compound, method, volume [Å³ per atom]
D022 niobium trialuminide, HSE06, 16